First-principles data

SevenNet-0 (machine-learned potential) run on In2CO in I-42d finished: elastic constant C44 = 44.58 GPa, Poisson's ratio (Hill average) = 0.354
PET-MAD-S 1.6+D3(BJ) (machine-learned potential) run on BaAlGaPo4 in I222 (remark: without LO-TO splitting) finished: highest zone-center phonon = 305 cm⁻¹
HSE run on TiRu3C in Pm-3m finished: lowest optical phonon at the zone centre (negative if imaginary) = 103.2 cm⁻¹
MACE-MPA-0 (machine-learned potential) run on BaAu2P4 in I4/mmm finished: bulk modulus = 73 GPa